Computed values

r²SCAN+rVV10 run on Q³ α-cristobalite SiO2(101) surface (4.9 SiOH nm⁻²), band of the bend of OH bonded to Sn (mixed with the Si-O stretch of OH bonded to Si; motion of the slab's own bonds; the higher in wavenumber of 2 such; one mode per cell) at the reacting site before the step Sn-O-H* + HfCl4 → Sn-O-HfCl3* + HCl (earlier: SnCl4 binds at O-H and loses Cl as HCl, then H2O replaces the grafted group's Cl with OH, releasing HCl (three times)), 1.6 nm² supercell (remark: not checked against measurements) finished: per-cell infrared absorption intensity for light polarized normal to the surface = 28 km/mol